Relaxed structures from a DFT study of the gas-phase protolysis Nb(CH3)3Cl2 + N2H4 → Nb(NH2NH)(CH3)2Cl2 + CH4

They can include metastable forms and fragments. Learned potentials proposed many of the starting structures.

A free molecule (2 C, 2 Cl, 9 H, 2 N and 1 Nb atoms, singlet), relaxed in ωB97X-D3(BJ):
16
pbc="F F F"
Nb 0.276 -0.599 -0.233
C -1.634 0.008 -1.016
H -2.284 0.541 -0.305
H -2.161 -0.885 -1.393
H -1.436 0.665 -1.879
C 1.866 0.815 -0.589
H 1.468 1.49 -1.368
H 2.192 1.409 0.275
H 2.726 0.286 -1.027
Cl 0.777 -1.293 -2.432
Cl 0.846 -2.664 0.682
N 0.184 0.483 1.375
H 0.442 1.206 2.03
N -0.845 -0.4 1.7
H -0.641 -1.058 2.445
H -1.777 -0.005 1.736

The reactants' complex (3 C, 2 Cl, 13 H, 2 N and 1 Nb atoms, singlet), relaxed in ωB97X-D3(BJ):
21
pbc="F F F"
Nb -0.746 -0.1 0.295
C -0.966 -1.554 -1.309
H -2.039 -1.476 -1.566
H -0.774 -2.586 -0.979
H -0.366 -1.346 -2.207
C 1.351 -0.738 -0.145
H 1.619 -0.854 -1.209
H 1.347 -1.754 0.286
H 2.155 -0.186 0.372
C 0.236 -0.054 2.238
H 0.448 -1.059 2.63
H -0.53 0.407 2.889
H 1.153 0.551 2.28
Cl -2.434 1.628 0.131
Cl -2.226 -1.531 1.404
N -0.03 1.292 -1.352
H 0.753 1.05 -1.945
H -0.699 1.905 -1.804
N 0.396 1.826 -0.092
H 1.404 1.863 -0.017
H -0.052 2.715 0.101
